Simulation summary

PBEsol gives diffusion of the interstitial Cu along the Σ17 (410)[001] symmetric tilt grain boundary in rock-salt TiN (remark: not checked against measurements; not relaxed in its magnetic state) an E_segr vs the same defect in bulk TiN (<0 = bound) of -7.24 eV.